Calculated properties

Crystal, Space group, Functional, Remark, Result
SrMg2(PO4)2, "P-3, trigonal", r²SCAN, -, dE_g/dT at 300 K -1.85 meV/K; zero-point renormalisation (ZPR) of E_g -883 meV; band gap renormalization at 300 K -1247 meV; ΔE_g (0 K → 300 K) -364 meV; average high-frequency dielectric constant ε_∞ 2.40
praseodymium orthovanadate, "I4_1/amd, tetragonal", r²SCAN, 4f levels left out, fixed-lattice el-ph contribution to dE_g/dT at 300 K -0.64 meV/K; band gap ZPR at fixed lattice parameters -465 meV; explicit electron-phonon contribution to the E_g shift at 300 K (zero-point plus thermal) -577 meV
delafossite PrCuO2, -, r²SCAN, 4f levels left out, fixed-lattice el-ph contribution to dE_g/dT at 300 K -0.59 meV/K; band gap ZPR at fixed lattice parameters -267 meV; explicit electron-phonon contribution to the E_g shift at 300 K (zero-point plus thermal) -371 meV
SrZnAsO, "P-3m1, trigonal", r²SCAN, -, fixed-lattice el-ph contribution to dE_g/dT at 300 K -0.13 meV/K; band gap ZPR at fixed lattice parameters -86 meV; explicit electron-phonon contribution to the E_g shift at 300 K (zero-point plus thermal) -104 meV